Simulation summary

Calculations on the (11-20) facet of La3Bi2Te in P-3m1, No. 164 (4.6 Å film) with PBEsol yield a workfunction of 3.10 eV.
Calculations on the (100) facet of BaPt2Al2 in P4/nmm, No. 129 (11.1 Å film) with HSE06 yield a workfunction of 3.29 eV.